SiC (space group P6₃mc), substitutional O on the C site at the Si core of the basal 90° Shockley partial dislocation, 4H polytype, Burgers vector 1/3⟨1-100⟩, line along ⟨11-20⟩, glide plane (0001), core structure: glide set, with the single-period reconstruction, one defect per 12.3 Å of line; dielectric-dependent r2SCAN hybrid on r2SCAN geometries (remark: the same calculation in r2SCAN missed its lab check in Si; the clean core has a lower form, which was corrected for); defect–dislocation binding energy at midgap EF, q = +1 at the core and q = +2 in the bulk, positive for attraction 1.17 eV
InAlP₂ in space group P-4m2 doped to 6.8×10²⁰ cm⁻³ with Ge on the P sublattice (3.12% of sites), ordered alloy, periodic dopants in charge state q = 0, undoped lattice parameters from r2SCAN, w/o SOC; DFT-r2SCAN (remark: not checked against measurements; the valence band edge is ill-defined); dopant-induced shift ΔE of the lowest-lying sublevel of the minority-spin valence-band edge -0.237 eV; spectral weight of the lowest-energy component of the split valence band maximum in the minority-spin channel 25 %; dopant-induced shift ΔE of the second-lowest sublevel of the minority-spin valence-band edge 0.114 eV; 2nd-lowest Ev sublevel spectral weight (minority spin) 45 %; third-lowest split VBM level, shift on doping, minority spin 0.525 eV; spectral weight of the third-lowest split valence-band-edge level in the minority-spin channel 24 %
amorphous In-Zn-O with In:Zn = 1:2, O atom (neighbours In at 2.07 Å (which has 5 O), In at 2.16 Å (5 O), In at 2.19 Å (6 O)), pristine structure from quench run 6, 1 eV line broadening, absolute energy scale set by the measured peak of ZnO; r2SCAN with half a core hole (remark: such values missed their lab check; a learned potential made the glass); O K-edge absorption onset at a cross section of 0.25 Mb 530.76 eV; E_centroid (O K-edge XAS, 528–548 eV) 538.33 eV; E_peak (O K-edge XAS, peak 1 of 2) 533.0 eV; energy position of oxygen K-edge XANES peak 2 of 2 538.5 eV
V on Ru's site in amorphous Ru50Zr50, mean over sites; PBEsol on r2SCAN geometries (remark: not checked against measurements; a learned potential made the glass); substitution energy relative to bulk V and bulk Ru 0.87 eV
short-circuited Ag(001)/PbZr₀.₅Ti₀.₅O₃(001)/Ag(001) capacitor with a tetragonal P4mm film, 16 cation planes thick, ending in (Zr,Ti)O2 below and PbO above, ordered alloy, fcc Ag strained to fit the film, single domain, polarized away from the top interface; LDA on r2SCAN+rVV10 geometries (remark: not checked against measurements; an interface reacted; a band edge may be pinned at the Fermi level); out-of-plane E-field in the film (negative if depolarizing) -3.9 MV/cm
C2/m β-Ga₂O₃ with 4.17% P-for-Ga substitution (1.6×10²¹ dopants per cm³), periodic supercell, dopant charge state q = 0, site next to 4 O, undoped r2SCAN cell parameters, site point group m, SOC not included; LAK on r2SCAN geometries (remark: not checked against measurements; another form is close in energy, and other methods may prefer it); conduction-band velocity normalised to the undoped value, after correction for supercell folding, at the energy to which one electron per dopant would fill the band 0.95; fraction of spectral weight remaining in the unfolded conduction band at the one-electron-per-dopant filling level 77 %; projection of the conduction band onto P atoms at the Fermi energy for one electron per dopant atom 3.0 %; conduction-band character from the original atom on the dopant site before substitution, at the one-electron-per-dopant Fermi level 2.1 %
alpha-quartz GeO2 (space group P3121), Sc on Ge's site; DD-RSH-CAM (remark: this method missed its lab check); most positive stable charge 3 e; lower end of the stable charge-state range -1 e
step NH₃* + F* → NH₂* + HF* on Mo(321) with a preadsorbed F coverage of 10.8 nm⁻², surface cell area 1.11 nm²; harmonic transition-state theory on RPBE//rev-vdW-DF2 (remark: a lower minimum lies just before the saddle); base-10 logarithm of the per-site forward rate constant in s⁻¹ at 200 °C and unit coverages 2.2; base-10 logarithm of the per-site forward rate constant in s⁻¹ at 300 °C and unit coverages 4.0; base-10 logarithm of the per-site forward rate constant in s⁻¹ at 400 °C and unit coverages 5.2
amorphous In-Zn-O with In:Zn = 5:1, In atom (with a share of the trapped electrons; neighbours O at 2.13, 2.14 and 2.15 Å; nearest metal Zn at 2.65 Å; 4.02 Å from the defect) at interstitial H (charge -1; as a hydroxyl; nearest metals In at 2.5 Å, In at 2.6 Å, In at 2.6 Å, In at 2.8 Å and In at 2.9 Å); HSE06 ΔSCF on r2SCAN geometries (remark: not checked against measurements; a learned potential made the glass; it may ionize in a larger cell; metals trap two of the electrons, and in HSE06 such forms are almost never as stable as charge +1; without the cell's charged background, about 0.2 eV higher per unit of positive charge); In 3d core-level shift (CLS) from the mean In binding energy in the pristine film -0.77 eV
near-surface outward diffusion of atomic O in the Si-terminated TaSi₂(101̄2) slab, subsurface (up to 2.15 Å deep) → surface, most stable site of each, for the weakest-bound O at 9.8 atoms/nm² (10/cell), others still adsorbed; RPBE on rescaled rev-vdW-DF2 geometries (remark: not checked against measurements; a whole plane shifted sideways, so it may depend on the slab's size); overall activation barrier Ea (not ZPE-corrected) 2.32 eV
a-InGaZnO (In:Ga:Zn = 2:3:1), In atom (bonded to 5 O; to 6 O without the defect; 3.95 Å from the defect) at an O vacancy holding two H (charge +2; as one H on metal and a hydroxyl; the missing O was bonded to 1 In and 2 Ga; nearest metals Ga at 1.8 Å, In at 2.2 Å, Ga at 2.5 Å, Ga at 3.4 Å and Ga at 3.8 Å); LAK on r2SCAN geometries (remark: such values missed their lab check, which had only other elements; a learned potential made the glass); C_Q(¹¹⁵In) -120 MHz
distorted, bare (100) slab of cubic TaN, C atom (bonded to 2 H, C and Al) of intact adsorbed AlEt3, surface concentration Γ = 0.65 nm⁻²; r2SCAN ΔSCF on r2SCAN+rVV10 geometries (remark: its lab check passed, but had no case like this; the thin slab distorts; the surface is metastable, as it has a lower form; the slab is probably too thin, so it may be 0.4 eV off; the hole is probably overscreened in this small cell); C 1s core-level binding energy relative to EF (calibrated against one experimental peak) 284.53 eV